{"formula": "orthorhombic Cd4HgS4Te", "sg": "Imm2, orthorhombic", "xc": "Stillinger-Weber (force field)", "volume [Å³ per atom]": 26.5}